Simulation summary

With r2SCAN, we obtain for a Na substitutional on Ta (Na_{Ta}) in hexagonal TaN (P-6m2) (remark: a structure wasn't relaxed in its final electronic state) a Bader charge of Na of 0.79 e, a magnetic moment of Na of 0.03 μB, a relaxation volume of 0.5 Å³, a shortest Na-N distance of 2.32 Å and a shortest Na-Ta distance of 2.83 Å.
Calculations on a Na substitutional on Os (Na_{Os}) in cubic AlOs (Pm-3m) with r2SCAN yield a Bader charge of Na of 0.72 e, a magnetic moment of Na of 0 μB, a relaxation volume of 6.5 Å³, a shortest Na-Al distance of 2.71 Å and a shortest Na-Os distance of 3.01 Å.